{"formula": "gamma-nitrate of potash", "xc": "GW (G0W0@PBE)", "theoretical smallest direct gap [eV]": 7.331}
{"formula": "monoclinic W2Mo2S7Se", "sg": "No. 6", "xc": "MS2", "theoretical smallest direct gap [eV]": 1.453}
{"formula": "pyrochlore calcium pyrotantalate", "xc": "HSE06@PBE", "theoretical smallest direct gap [eV]": 4.236}
{"formula": "6H-zinc monosulfide", "sg": "No. 186", "case": "-1.5% isotropic strain within the (0001) plane", "experimental value": "unstrained ZnS (6H, P63mc): band gap 3.84 eV", "xc": "PBE+D3(BJ)+U", "theoretical smallest direct gap [eV]": 2.395}